At the r2SCAN+rVV10 level, a free-standing (101) slab of tetragonal (P42/nmc) Hf₀.₅Zr₀.₅O₂ with 5 cation layers (hkl relative to a 3.6 Å × 3.6 Å × 5.2 Å cell, alternating Hf and Zr cation planes, each surface covered with 3 H₂O per 45 Å² cell) (remark: the same calculation in HSE06 missed its lab check; it may have no barrier to the lower form; sensitive to the arrangement of H; only metastable; the k-mesh can miss a band edge) shows an ionization energy (IE) from the bulk VBM to the higher of the two faces' vacuum levels of 6.51 eV and an ionisation energy from the bulk band edge (face with the lower vacuum level) of 6.22 eV.
According to optB88-vdW//rev-vdW-DF2, the reaction cymene* + O* → cyclo[C(C(CH3)2)CHCHC(CH3)CHCH]* + OH* on Ru(10-11) (cymene: p-cymene) (remark: not checked against measurements) has a surface reaction energy ΔE, each adsorbate in its own cell of 0.05 eV.
At the r2SCAN+rVV10 on rescaled rev-vdW-DF2 geometries level, the Mo(100) slab with a single Br-for-Mo substitution at 3.0 Å depth (remark: the same calculation in rev-vdW-DF2 missed its lab check on pure metals) shows a substitution energy of Br for Mo (Br referenced to gas-phase HBr minus ½ H₂, Mo to solid Mo) of 3.72 eV and a ΔE_seg (this site minus the equivalent site at 4.6 Å depth) of -0.71 eV.
At the CCSD(T)//ωB97X-D3(BJ) level, the gas-phase dissociative ionization e⁻ + BMe2(NCO) → BMe2 + NCO⁺ + 2 e⁻ (remark: not checked against measurements) shows a thermodynamic threshold energy at 0 K of 17.54 eV.